DFT results

ordered Sn0.5Si1.5GeC (space group Pmm2), -1.5% [010] uniaxial strain by GGA-PBEsol -> volume 16.2 Å^3/atom
ordered Ti0.75Hf0.25 (space group P6_3/mmc), lattice parameters set to Ti3Al values by LAK -> average DOS within approximately ±0.2 eV of the Fermi level 0.721 states/eV per atom
GeMgP4Si2 (space group I-4) by LDA -> average DOS within approximately ±0.2 eV of the Fermi level 0.228 states/eV per atom
AlLuNiRe (space group F-43m), +2.4% isotropic strain within the (001) plane by GGA-PBEsol -> volume 15.7 Å^3/atom